[r2SCAN] TaRuSi (P21/m, #11), (010) face, 5.6 Å thin film: surface energy = 2.93 J/m²
[PBEsol] cubic Laves phase TaCr2, Pt-on-Ta substitution (Pt_Ta), site fraction 1/8: substitution energy = 0.05 eV
[HSE06] MgHg3Zn2S6 (Cm, #8): computed widest gap near the Fermi level = 1.703 eV, computed gap between filled and empty levels = 1.703 eV
[HSE06] In5GaAs2Sb4 (Pm, #6), neutral vacant In site (Va_In) (site 2 of 5), supercell size: 24 atoms: density of states within about 0.4 eV of the Fermi level = 0.360 states/eV per atom
[r2SCAN] Na2MnSnBr6 (R3, #146): lattice constant a = 7.258 Å, lattice constant c = 19.63 Å
[PBEsol] RbMgSb (P4/nmm, #129): lowest optical phonon at the zone centre (negative if imaginary) = 62.31 cm⁻¹
[WC] La5Zn2Sn (I4/mcm, #140): density of states within about 0.4 eV of the Fermi level = 1.256 states/eV per atom
[HISS] Ru2Co3, (100) surface slab, film thickness ~11 Å, {211}-oriented with respect to the parent cubic axes, Fe in place of the outermost Ru: magnetic moment = 1.91 μB per atom